First-principles data

When Nb4SiC2 (space group Cmcm) is calculated with r²SCAN, the field gradient Vzz (Si) is 1.30 ×10²¹ V/m², the field gradient's asymmetry (Si) is 0.61, the field gradient Vzz (C) is -0.83 ×10²¹ V/m² and the field gradient's asymmetry (C) is 0.09.

We ran r²SCAN on Na2Al(CO3)(PO4) (space group P21/m) and found that its field gradient Vzz (Na) is 1.22 ×10²¹ V/m², its field gradient's asymmetry (Na) is 0.50, its quadrupole coupling size (Na) is 3.08 MHz, its highest NQR line (Na) is 1.60 MHz, its field gradient Vzz (Al) is 0.60 ×10²¹ V/m² and its field gradient's asymmetry (Al) is 0.82.

We ran r²SCAN on Ba3Rh2Sn2 (space group #57) and found that its field gradient Vzz (Rh) is -8.10 ×10²¹ V/m² and its field gradient's asymmetry (Rh) is 0.69.

We ran r²SCAN on Mn3Co4Ge (space group #139) and found that its field gradient Vzz (Co) is -0.37 ×10²¹ V/m², its field gradient's asymmetry (Co) is 0.12, its quadrupole coupling size (Co) is 3.77 MHz, its highest NQR line (Co) is 0.807 MHz, its field gradient Vzz (Ge) is 0.52 ×10²¹ V/m² and its field gradient's asymmetry (Ge) is 0.00.

When Mg8AuGa2 (space group #71) is calculated with r²SCAN, the field gradient Vzz (Ga) is -2.33 ×10²¹ V/m², the field gradient's asymmetry (Ga) is 0.67, the quadrupole coupling size (Ga) is 9.63 MHz and the highest NQR line (Ga) is 5.16 MHz.

When Ag5Se2F (space group #8) is calculated with r²SCAN, the field gradient Vzz (Se) is 19.1 ×10²¹ V/m², the field gradient's asymmetry (Se) is 0.49, the field gradient Vzz (F) is 7.33 ×10²¹ V/m² and the field gradient's asymmetry (F) is 0.94.

When TaPdSe5 (space group #63) is calculated with r2SCAN+rVV10, the field gradient Vzz (Ta) is -6.85 ×10²¹ V/m², the field gradient's asymmetry (Ta) is 0.47, the quadrupole coupling size (Ta) is 525 MHz and the highest NQR line (Ta) is 110 MHz.

We ran r2SCAN+rVV10 on LiTlUTe3 (space group #63) and found that its field gradient Vzz (Li) is -0.039 ×10²¹ V/m², its field gradient's asymmetry (Li) is 0.51, its quadrupole coupling size (Li) is 0.037 MHz, its highest NQR line (Li) is 0.020 MHz, its field gradient Vzz (Tl) is 5.83 ×10²¹ V/m² and its field gradient's asymmetry (Tl) is 0.35.

We ran r2SCAN+rVV10 on Tl2PbPaBr8 (space group P2/m) and found that its field gradient Vzz (Tl) is 10.5 ×10²¹ V/m², its field gradient's asymmetry (Tl) is 0.24, its field gradient Vzz (Pb) is -24.4 ×10²¹ V/m² and its field gradient's asymmetry (Pb) is 0.37.

When KAcSiS4 (space group #11) is calculated with r2SCAN+rVV10, the field gradient Vzz (Si) is -1.32 ×10²¹ V/m² and the field gradient's asymmetry (Si) is 0.96.

We ran r2SCAN+U+rVV10 on C4H16Mn2N2O14P2 (space group P21/c) and found that its field gradient Vzz (N) is 2.87 ×10²¹ V/m², its field gradient's asymmetry (N) is 0.43, its quadrupole coupling size (N) is 1.42 MHz, its highest NQR line (N) is 1.21 MHz, its field gradient Vzz (Mn) is 1.50 ×10²¹ V/m² and its field gradient's asymmetry (Mn) is 0.52.

When ZrV2Ru5B2 (space group P4/mbm) is calculated with r²SCAN, the field gradient Vzz (Zr) is 1.14 ×10²¹ V/m², the field gradient's asymmetry (Zr) is 0.15, the quadrupole coupling size (Zr) is 4.85 MHz, the highest NQR line (Zr) is 1.45 MHz, the field gradient Vzz (V) is -1.33 ×10²¹ V/m² and the field gradient's asymmetry (V) is 0.91.

When C19H16F4O (space group #2) is calculated with r2SCAN+rVV10, the field gradient Vzz (O) is 17.9 ×10²¹ V/m², the field gradient's asymmetry (O) is 0.56, the quadrupole coupling size (O) is 11.1 MHz and the highest NQR line (O) is 3.14 MHz.

We ran r²SCAN on CaAlSn (space group Pnma) and found that its field gradient Vzz (Ca) is 0.37 ×10²¹ V/m², its field gradient's asymmetry (Ca) is 0.12, its quadrupole coupling size (Ca) is 0.361 MHz, its highest NQR line (Ca) is 0.077 MHz, its field gradient Vzz (Al) is 0.90 ×10²¹ V/m² and its field gradient's asymmetry (Al) is 0.30.

We ran r²SCAN on CaZn2 (space group Imma) and found that its field gradient Vzz (Ca) is 1.06 ×10²¹ V/m², its field gradient's asymmetry (Ca) is 0.39, its quadrupole coupling size (Ca) is 1.04 MHz, its highest NQR line (Ca) is 0.220 MHz, its field gradient Vzz (Zn) is 2.38 ×10²¹ V/m² and its field gradient's asymmetry (Zn) is 0.90.

When NbRhGa (space group #187) is calculated with r²SCAN, the field gradient Vzz (Ga) is 12.3 ×10²¹ V/m², the field gradient's asymmetry (Ga) is 0.00, the quadrupole coupling size (Ga) is 50.8 MHz and the highest NQR line (Ga) is 25.4 MHz.